Crystal & Case & Functional & Remark & Result \\
\hline
Zn on Al's site near the interface of amorphous Al2O3 on amorphous InGaZnO4 & 2.0 Å into the amorphous Al2O3 from interface 2, at a site bonded to 4 O, Fermi level at the VBM of amorphous InGaZnO4, against hcp Zn and fcc Al & r2SCAN & one site in one model; not checked against measurements & formation energy (charge 0) 6.25 eV; formation energy (charge -1) 6.49 eV \\
CHCCCHO on Ir(100) & - & rev-vdW-DF2 & this method missed its lab check & formation energy (against CH4(g), H2O(g) and H2(g)) 4.41 eV \\
Mo(CH3C(CH2)(CH3)N)((CH3)3CN)(N(CH3)2)2 adsorbed on Mo/Si-terminated tetragonal MoSi2(110) & - & RPBE//rev-vdW-DF2 & the same calculation in rev-vdW-DF2 missed its lab check & formation energy (against Mo(s), CH4(g), NH3(g) and H2(g)) 14.00 eV \\
SiH2I/TaSi2(10-12) (Si termination, CH3 precoverage 7.9 nm⁻²) & simulation cell of 1.53 nm² in the surface plane & RPBE//rev-vdW-DF2 & the same calculation in rev-vdW-DF2 missed its lab check on clean surfaces; the surface itself rearranges; the layer rearranges into a higher form than its reference, and a lower one may exist; an adsorbed state may be short-lived; the layer has a lower arrangement that the search missed & formation energy (against SiH4(g), HI(g) and H2(g)) 0.17 eV; change in adsorption energy from the clean surface (positive if weaker) 1.15 eV \\